DFT results

IrSr₄O₆ [R3̄c, No. 167], Pb_Ir, 1 in 4 | r²SCAN+rVV10 (remark: doubtful: it includes the strain energy of another functional's geometry) | substitution energy E_sub 0.09 eV
InZnLa [P6₃mc, No. 186], Cd_In, 1 in 8 | PBEsol | substitution energy E_sub 0.70 eV
Ag₄TiSc [P4/mmm, No. 123], Pd_Ag (next to 5 Ag, 4 Sc and 1 Ti), 1 in 16 | HSE06 | substitution energy E_sub -1.43 eV
stannite copper zinc tin sulfide, Ca_Sn, 1 in 4 | PBEsol | substitution energy E_sub -1.51 eV
niobium arsenide [I4₁md, No. 109], In_Nb, 1 in 18 | r2SCAN (remark: doubtful) | substitution energy E_sub 3.40 eV
Zr2TiSnTe8 [P2/m], Se substituting for Te (next to 1 Sn, 1 Ti and 1 Zr), 1 in 16 | r²SCAN+SOC (remark: doubtful: it includes the strain energy of another functional's geometry) | substitution energy E_sub -0.59 eV
In₃RhLa₃Si₂ [P31m, No. 157], Al_In, 1 in 9 | HSE06 (remark: doubtful: it includes the strain energy of another functional's geometry) | substitution energy E_sub -0.06 eV
rocksalt zirconium monocarbide [Fm3̄m, No. 225], Co_Zr, 1 in 16 | r2SCAN | substitution energy E_sub 5.99 eV
W₂Ta [I4/mmm, No. 139], vanadium replacing W, 1 in 18 | HSE06 | substitution energy E_sub 0.24 eV
Zn5SSe2Te2 [Cm], As substituting for Se (site 1 of 2), 1 in 6 | PET-MAD-S 1.6 (machine-learned potential) | substitution energy E_sub 1.58 eV
actinium(III) oxide [P3̄m1, No. 164], S_O (6-fold site), 1 in 27 | SevenNet-0 (machine-learned potential) | substitution energy E_sub 1.61 eV
Cs₃PoSe [P6̄, No. 174], Sb_Po (site 2 of 2), 1 in 6 | HSE06 | substitution energy E_sub 2.28 eV
Al₈C₃N₄ [R3̄m, No. 166], Sn_Al (next to 1 C and 3 N), 1 in 24 | HSE06 (remark: doubtful) | substitution energy E_sub 2.87 eV
WTa₄Se₁₀, Nb_Ta (site 4 of 4) in a sheet, 1 in 8 | MACE-MPA-0 (machine-learned potential) | substitution energy E_sub -0.23 eV
ordered GaP₀.₆₂₅As₀.₃₇₅ [P1, No. 1], Sb_As (site 3 of 3), 1 in 6 | PET-OMat-S (machine-learned potential) | substitution energy E_sub 0.70 eV
cubic perovskite BaNbO3 [Pm-3m], Re substituting for Nb, 1 in 8 | PBEsol | substitution energy E_sub 3.59 eV